Computed values

formula	symmetry	functional	formation energy [eV/atom]
cubic ordered Sr0.5Ca0.5Cu	Fm-3m	DFT-LDA	0.05
tetragonal MgTiIrPt	I-4m2	MACE-MPA-0 (machine-learned potential)	-0.81